First-principles data

| formula | space group | system | theory | remark | result | measured |
|---|---|---|---|---|---|---|
| Mg3Pd4Hg2 | P-3m1, trigonal | - | revTPSS | doubtful: it includes the strain energy of another functional's geometry | E_f -0.46 eV per atom | - |
| nitrogen | C2221, orthorhombic | at 1.5 GPa | r²SCAN+D4 | - | threshold energy for strong absorption (10 per micrometer) 8.351 eV; R at 589 nm 3.474 %; RI at 589 nm 1.458; extinction coefficient at 589 nm 0.000; RI at 193 nm 1.610; extinction coefficient at 193 nm 0.000 | N2 (solid) at ambient pressure: refractive index 1.22 (at 488 nm, 60 K) |